## Nb4AlC3 [P63/mmc], +1.5% uniaxial strain along [1-100]
DFT-PBEsol results
mean transverse strain: -0.377 %

## InGa3S4 [P3m1, no. 156], -1% (0001) biaxial strain
HSE06@PBE results
theoretical band gap: 2.25 eV